[DFT-r2SCAN] TiNb2 (space group C2/m, monoclinic): permittivity at 633 nm (ε1) = -7.3, permittivity at 633 nm (ε2) = 21